bixbyite O3Sc2, Ru_{Sc} center, on the 8a site with 6 O neighbours at a mean 2.12 Å | HSE06 hybrid DFT (remark: less sure for a partly filled d or f shell; a charge may not be stable; the host's gap may be too narrow) | (-/3-) level relative to the valence band maximum: 5.48 eV | (-/3-) level's depth below the conduction band minimum: 0.24 eV
InGaZnO4 (P2/m), N on O's site next to Sn on In's site, with its cations ordered, on the In site with 6 O neighbours at a mean 2.19 Å and the O site with 3 In + 1 Zn neighbours at a mean 2.12 Å, net spin 2 μB at charge +2 and 1 μB at charge +1, in a metastable form at charge +1 | HSE06 hybrid DFT (remark: one charge is never the lowest (negative U); the pair isn't bound at some charges) | (2+/+) level relative to the valence band maximum: 0.38 eV | (2+/+) level's depth below the conduction band minimum: 2.64 eV
Si-I, nearest-neighbor Pt_{Si}–F_{i} pair, net spin 0 μB at charge +1 and 1 μB at charge 0, in a metastable form at charge +1 | HSE06 hybrid DFT | (+/0) level relative to the valence band maximum: 0.59 eV | (+/0) level's depth below the conduction band minimum: 0.55 eV
interstitial O in a non-crystalline In-Ga-Zn mixed oxide (In:Ga:Zn = 2:1:2 by moles of metal), at a site where it rests at charge 0 as a peroxide ion, with O bonded to Ga at 1.88 Å, In at 2.24 Å, and O bonded to In at 2.19 Å, In at 2.24 Å | HSE06 (relaxed in HSE06) (remark: a learned potential made the glass; not checked against measurements, and a related check on crystals missed; one site in one model; includes a lasting rearrangement of the glass) | (0/2-) level relative to the valence band maximum: 1.45 eV
ordered In0.25Al0.75P (P-43m, cubic), Ce_{In} center, an ordered alloy | DD-RSH-CAM (remark: less sure for a partly filled d or f shell; a charge may not be stable; not checked against measurements) | (+/0) level relative to the valence band maximum: 0.07 eV | (+/0) level's depth below the conduction band minimum: 2.48 eV
monoclinic HfO2, nearest-neighbor Ba_{Hf}–Nb_{Hf} pair, in its lowest form at each charge | r2SCAN meta-GGA (remark: the pair may not be bound; not checked against measurements) | (2-/3-) level relative to the valence band maximum: 4.28 eV | linear pressure coefficient of ε(-2/-3) − E_VBM: 27 meV/GPa | pressure coefficient of EC − ε(-2/-3): -21 meV/GPa
2H-Se2W, Sb_{Se} center | HSE06 hybrid DFT (remark: may be too deep; not checked against measurements) | (0/-) level relative to the valence band maximum: 0.12 eV
an extra Ga atom in amorphous Y2O3, mean over cells' lowest sites | DD-PBE0 on r2SCAN geometries (remark: not checked against measurements; a learned potential made the glass; a charge between them is left out, as it didn't stay on the guest) | (3+/+) level relative to the valence band maximum: 3.93 eV
ZB AsGa, nearest-neighbor C_{As}–Vac_{As} pair, net spin 1 μB at charge -1 and 0 μB at charge -2 | HSE06 hybrid DFT (remark: one charge is never the lowest (negative U); the pair isn't bound at some charges) | (-/2-) level relative to the valence band maximum: 1.13 eV | (-/2-) level's depth below the conduction band minimum: 0.22 eV
an extra Mo atom in amorphous MgSiO3, mean over cells' lowest sites | HSE06 on r2SCAN geometries (remark: not checked against measurements; a learned potential made the glass) | (4+/3+) level relative to the valence band maximum: 1.18 eV | (3+/2+) level relative to the valence band maximum: 3.13 eV | (2+/+) level relative to the valence band maximum: 3.14 eV | (+/0) level relative to the valence band maximum: 4.10 eV
alpha-Al2O3, Fe_{i} center, net spin 3 μB at charge +1 and 2 μB at charge 0 | HISS (remark: this method missed its lab check) | (+/0) level relative to the valence band maximum: 7.64 eV | (+/0) level's depth below the conduction band minimum: 1.81 eV
zeta-Nb2O5, Cu_{Nb} center | r2SCAN with HSE06 band edges (remark: less sure for a partly filled d or f shell; the host's gap is unsure; this method missed its lab check) | (3-/4-) level relative to the valence band maximum: 3.55 eV | (3-/4-) level's depth below the conduction band minimum: 0.51 eV